W_{i} in rhombohedral TiBaO3 was studied in r²SCAN (remark: the spin is unsure; a lower state may be missing; the guest may have taken a host atom's site), where its number of singly occupied orbitals in the +6 charge state equals 0.0, its number of singly occupied orbitals in the +5 charge state equals 1, its number of singly occupied orbitals in the +3 charge state equals 1 and its number of singly occupied orbitals in the +2 charge state equals 2.
Pt_{Al} in AlInP2 (P-4m2, No. 115) was studied in r²SCAN (remark: the spin is unsure), where its number of singly occupied orbitals in the +2 charge state equals 1, its number of singly occupied orbitals in the 0 charge state equals 1, its number of singly occupied orbitals in the -2 charge state equals 1, its local magnetic moment on the Pt atom in charge state +2, within its PAW sphere equals 0.20 Bohr magnetons, its local magnetic moment on the Pt atom in charge state 0, within its PAW sphere equals 0.28 Bohr magnetons and its local magnetic moment on the Pt atom in charge state -2, within its PAW sphere equals 0.33 Bohr magnetons.
Within r²SCAN, Rh_{Te} in paratellurite (TeO2) (remark: the spin is unsure) is found to have a number of singly occupied orbitals in the +4 charge state of 3, a number of singly occupied orbitals in the +3 charge state of 2, a number of singly occupied orbitals in the +1 charge state of 2, a number of singly occupied orbitals in the -1 charge state of 0.0, a number of singly occupied orbitals in the -2 charge state of 1 and a number of singly occupied orbitals in the -3 charge state of 0.0.
Cu_{i} in argutite (GeO2) was studied in r²SCAN (remark: the spin is unsure; a lower state may be missing), where its number of singly occupied orbitals in the +3 charge state equals 0.0, its number of singly occupied orbitals in the +2 charge state equals 1, its number of singly occupied orbitals in the +1 charge state equals 0.0 and its local magnetic moment on the Cu atom in charge state +2, within its PAW sphere equals 0.62 Bohr magnetons.
Pd on C's site in Si2CN4 (Aea2) was studied in r²SCAN (remark: a lower state may be missing; the spin is unsure), where its number of singly occupied orbitals in the -4 charge state equals 0.0.
Within r2SCAN+rVV10, Mn_{i} in rhombohedral MoS2 (remark: a lower state may be missing) is found to have a number of singly occupied orbitals in the +2 charge state of 5, a number of singly occupied orbitals in the +1 charge state of 4, a number of singly occupied orbitals in the -1 charge state of 2, a local magnetic moment on the Mn atom in charge state +2, within its PAW sphere of 4.20 Bohr magnetons, a local magnetic moment on the Mn atom in charge state +1, within its PAW sphere of 3.98 Bohr magnetons and a local magnetic moment on the Mn atom in charge state -1, within its PAW sphere of 3.22 Bohr magnetons.
Within r²SCAN, C_{F} in CaF2 (Fm-3m, No. 225) (remark: the spin is unsure) is found to have a number of singly occupied orbitals in the +5 charge state of 0.0, a number of singly occupied orbitals in the +3 charge state of 0.0, a number of singly occupied orbitals in the +2 charge state of 1, a number of singly occupied orbitals in the +1 charge state of 2, a number of singly occupied orbitals in the -1 charge state of 2 and a number of singly occupied orbitals in the -2 charge state of 1.
Within r²SCAN, Na_{Ga} in Al3GaP4 (P-43m, No. 215) (ordered phase of the alloy) (remark: the spin is unsure) is found to have a number of singly occupied orbitals in the +1 charge state of 3, a number of singly occupied orbitals in the 0 charge state of 2, a number of singly occupied orbitals in the -1 charge state of 1, a number of singly occupied orbitals in the -2 charge state of 0.0, a local magnetic moment on the Na atom in charge state +1, within its PAW sphere of 0.02 Bohr magnetons and a local magnetic moment on the Na atom in charge state 0, within its PAW sphere of 0.02 Bohr magnetons.
C_{As} in Al4Sb3As (P-43m, No. 215) (ordered phase of the alloy) was studied in r2SCAN+rVV10, where its number of singly occupied orbitals in the 0 charge state equals 1, its number of singly occupied orbitals in the -1 charge state equals 0.0 and its local magnetic moment on the C atom in charge state 0, within its PAW sphere equals 0.00 Bohr magnetons.
Interstitial Pt in HfSiO4 (I41/amd) was studied in r²SCAN (remark: the spin is unsure; a lower state may be missing), where its number of singly occupied orbitals in the -4 charge state equals 0.0, its local magnetic moment on the Pt atom in charge state +3, within its PAW sphere equals 0.56 Bohr magnetons and its local magnetic moment on the Pt atom in charge state +1, within its PAW sphere equals 0.62 Bohr magnetons.